| compound | space group | theory | result |
|---|---|---|---|
| Ba4 Se3 Te1 | I4/mmm | HSE06 | polycrystalline shear modulus in the Voigt-Reuss-Hill approximation 21.15 GPa; VRH-averaged elastic modulus E 53.00 GPa; C11 80.45 GPa; C12 12.70 GPa; C13 13.22 GPa; C33 82.50 GPa |
| Ba1 Fe2 O9 Sn1 Sr2 | P-3m1 | r2SCAN | polycrystalline shear modulus in the Voigt-Reuss-Hill approximation 94.60 GPa; VRH-averaged elastic modulus E 238.1 GPa; C11 298.3 GPa; C12 103.3 GPa; C13 92.49 GPa; C33 304.6 GPa |
| stannite Cu2HgGeTe4 | I-42m | SevenNet-l3i5 (machine-learned potential) | polycrystalline shear modulus in the Voigt-Reuss-Hill approximation 16.13 GPa; VRH-averaged elastic modulus E 43.20 GPa; C11 57.61 GPa; C12 37.44 GPa; C13 38.75 GPa; C33 58.02 GPa |
| Cd1 Ga4 In3 Zn4 | I4mm | PET-MAD-S 1.6 (machine-learned potential) | polycrystalline shear modulus in the Voigt-Reuss-Hill approximation 11.90 GPa; VRH-averaged elastic modulus E 33.15 GPa; Γ-point frequency of the computational cell's topmost phonon branch 191.4 cm⁻¹; mixing energy relative to ZnInGa and ZnCdGa in the P4/nmm structure 2.510 meV per atom; Poisson's ratio (Hill) 0.393; longitudinal wave velocity of the polycrystalline aggregate 3.065 km/s |
| Ba5 S6 Sn1 | C2/m | PET-OMat-S (machine-learned potential) | polycrystalline shear modulus in the Voigt-Reuss-Hill approximation 23.96 GPa; VRH-averaged elastic modulus E 60.20 GPa; Poisson's ratio (Hill) 0.256; longitudinal wave velocity of the polycrystalline aggregate 4.132 km/s; transverse acoustic velocity vT in polycrystalline form 2.366 km/s; θD^el 245.9 K |
| Ca3 La1 Ni8 | R3m | SevenNet-0 (machine-learned potential) | polycrystalline shear modulus in the Voigt-Reuss-Hill approximation 30.14 GPa; VRH-averaged elastic modulus E 81.95 GPa; C11 143.1 GPa; C12 77.93 GPa; C13 71.48 GPa; C33 146.4 GPa |
| Ga2 Rb2 S1 Se3 | P1 | PET-MAD-S 1.6 (machine-learned potential) | polycrystalline shear modulus in the Voigt-Reuss-Hill approximation 8.32 GPa; VRH-averaged elastic modulus E 21.22 GPa; Γ-point frequency of the computational cell's topmost phonon branch 354.5 cm⁻¹; Poisson's ratio (Hill) 0.275; longitudinal wave velocity of the polycrystalline aggregate 2.643 km/s; transverse acoustic velocity vT in polycrystalline form 1.472 km/s |
| Pb3 S2 Se4 Sn3 | P-3m1 | PBEsol | polycrystalline shear modulus in the Voigt-Reuss-Hill approximation 31.60 GPa; VRH-averaged elastic modulus E 79.93 GPa; C11 96.72 GPa; C12 28.54 GPa; C13 44.33 GPa; C33 81.67 GPa |
| Al1 Ta1 Ti1 W1 | P4mm | PET-OMAD-S (machine-learned potential) | polycrystalline shear modulus in the Voigt-Reuss-Hill approximation 75.39 GPa; VRH-averaged elastic modulus E 196.2 GPa; C11 247.5 GPa; C12 144.2 GPa; C13 117.9 GPa; C33 232.5 GPa |
| Sn1 Zr2 | P4/nmm | MACE-MPA-0 (machine-learned potential) | polycrystalline shear modulus in the Voigt-Reuss-Hill approximation 26.70 GPa; VRH-averaged elastic modulus E 73.01 GPa; C11 101.7 GPa; C12 93.75 GPa; C13 72.28 GPa; C33 149.5 GPa |
| Al2 Pd1 Ti3 | Cmmm | SevenNet-0 (machine-learned potential) | polycrystalline shear modulus in the Voigt-Reuss-Hill approximation 22.38 GPa; VRH-averaged elastic modulus E 63.77 GPa; Poisson's ratio (Hill) 0.425; longitudinal wave velocity of the polycrystalline aggregate 5.709 km/s; transverse acoustic velocity vT in polycrystalline form 2.065 km/s; θD^el 277.0 K |
| Co1 Fe1 Ni5 Pd4 | Cm | MACE-MPA-0 (machine-learned potential) | polycrystalline shear modulus in the Voigt-Reuss-Hill approximation 75.21 GPa; VRH-averaged elastic modulus E 198.8 GPa; Γ-point frequency of the computational cell's topmost phonon branch 231.6 cm⁻¹; mixing energy relative to Co2Pd4Ni5 and Fe2Pd4Ni5 in the C2/m structure -1.061 meV per atom; Poisson's ratio (Hill) 0.322; longitudinal wave velocity of the polycrystalline aggregate 5.394 km/s |
| Pt6Cu5As | Immm | SevenNet-0 (machine-learned potential) | polycrystalline shear modulus in the Voigt-Reuss-Hill approximation 38.39 GPa; VRH-averaged elastic modulus E 107.6 GPa; Poisson's ratio (Hill) 0.401; longitudinal wave velocity of the polycrystalline aggregate 3.896 km/s; transverse acoustic velocity vT in polycrystalline form 1.582 km/s; θD^el 220.8 K |
| Ag1 Ba1 Cr1 Te3 | P21/m | MACE-MPA-0 (machine-learned potential) | polycrystalline shear modulus in the Voigt-Reuss-Hill approximation 14.76 GPa; VRH-averaged elastic modulus E 38.31 GPa; Poisson's ratio (Hill) 0.298; longitudinal wave velocity of the polycrystalline aggregate 2.860 km/s; transverse acoustic velocity vT in polycrystalline form 1.535 km/s; θD^el 164.2 K |
| Ge1 Mg4 Rh2 Sn1 | P-6m2 | PET-OMat-S (machine-learned potential) | polycrystalline shear modulus in the Voigt-Reuss-Hill approximation 40.38 GPa; VRH-averaged elastic modulus E 104.7 GPa; C11 166.3 GPa; C12 91.83 GPa; C13 43.15 GPa; C33 114.7 GPa |
| Pt1 Te1 Y2 | R-3m | PET-MAD-S 1.6 (machine-learned potential) | polycrystalline shear modulus in the Voigt-Reuss-Hill approximation 25.46 GPa; VRH-averaged elastic modulus E 67.43 GPa; C11 93.37 GPa; C12 41.56 GPa; C13 51.56 GPa; C33 101.5 GPa |
| Cd1 Hg6 S2 Se1 Te4 | Cm | PBEsol | polycrystalline shear modulus in the Voigt-Reuss-Hill approximation 14.44 GPa; VRH-averaged elastic modulus E 39.28 GPa; Γ-point frequency of the computational cell's topmost phonon branch 257.6 cm⁻¹; mixing energy relative to CdHg6SeTe6 and CdHg6SeS6 in the Imm2 structure 10.10 meV per atom; Poisson's ratio (Hill) 0.360; longitudinal wave velocity of the polycrystalline aggregate 2.945 km/s |
| Ag4 Al3 Ga1 Te8 | P1 | PET-OMat-S (machine-learned potential) | polycrystalline shear modulus in the Voigt-Reuss-Hill approximation 14.49 GPa; VRH-averaged elastic modulus E 37.86 GPa; Γ-point frequency of the computational cell's topmost phonon branch 328.8 cm⁻¹; mixing energy relative to AgGaTe2 and AgAlTe2 in the P21/c structure -0.116 meV per atom; Poisson's ratio (Hill) 0.306; longitudinal wave velocity of the polycrystalline aggregate 3.109 km/s |
| Nb1 O5 Ta1 | Cm | HSE06 | polycrystalline shear modulus in the Voigt-Reuss-Hill approximation 26.06 GPa; VRH-averaged elastic modulus E 69.54 GPa; mixing energy relative to Nb2O5 and Ta2O5 in the C2/m structure 1.983 meV per atom; Poisson's ratio (Hill) 0.334; longitudinal wave velocity of the polycrystalline aggregate 4.715 km/s; transverse acoustic velocity vT in polycrystalline form 2.353 km/s |
| In2 N4 Sc1 Y1 | I-4m2 | PBEsol | polycrystalline shear modulus in the Voigt-Reuss-Hill approximation 101.8 GPa; VRH-averaged elastic modulus E 256.7 GPa; C11 284.9 GPa; C12 104.1 GPa; C13 132.3 GPa |
| Cu1 Sc6 Se1 Te1 | P-6 | MACE-MPA-0 (machine-learned potential) | polycrystalline shear modulus in the Voigt-Reuss-Hill approximation 35.30 GPa; VRH-averaged elastic modulus E 90.57 GPa; Γ-point frequency of the computational cell's topmost phonon branch 212.1 cm⁻¹; mixing energy relative to Sc6CuTe2 and Sc6CuSe2 in the P-62m structure 8.354 meV per atom; Poisson's ratio (Hill) 0.283; longitudinal wave velocity of the polycrystalline aggregate 4.955 km/s |
| Cd3Hg2Se2Te3 | Cm | PBEsol | polycrystalline shear modulus in the Voigt-Reuss-Hill approximation 14.14 GPa; VRH-averaged elastic modulus E 38.38 GPa; Poisson's ratio (Hill) 0.357; longitudinal wave velocity of the polycrystalline aggregate 3.091 km/s; transverse acoustic velocity vT in polycrystalline form 1.456 km/s; θD^el 153.9 K |
| O3 Sn2 Sr1 | Cmcm | MACE-MPA-0 (machine-learned potential) | polycrystalline shear modulus in the Voigt-Reuss-Hill approximation 24.71 GPa; VRH-averaged elastic modulus E 61.66 GPa; Γ-point frequency of the computational cell's topmost phonon branch 538.2 cm⁻¹; Poisson's ratio (Hill) 0.248; longitudinal wave velocity of the polycrystalline aggregate 3.724 km/s; transverse acoustic velocity vT in polycrystalline form 2.157 km/s |
| Pt2Au2Cu3 | P-1 | EAM (force field) | polycrystalline shear modulus in the Voigt-Reuss-Hill approximation 35.88 GPa; VRH-averaged elastic modulus E 100.1 GPa; Poisson's ratio (Hill) 0.395; longitudinal wave velocity of the polycrystalline aggregate 3.534 km/s; transverse acoustic velocity vT in polycrystalline form 1.471 km/s; θD^el 205.8 K |